Formula  Space group  Functional  Density [g/cm³]  Energy above the lowest-energy combination of other phases [meV per atom]  Cohesive energy [eV/atom]  Density of states at the Fermi energy [per eV per atom]  observed
Pu2C3-type Lu2C3  I-43d  r²SCAN  10.13  112  6.67  0.23  density 9.88 g/cm³ (Pu2C3 type, X-ray density; prepared at 70 kbar, 1300 C, X-ray diffraction)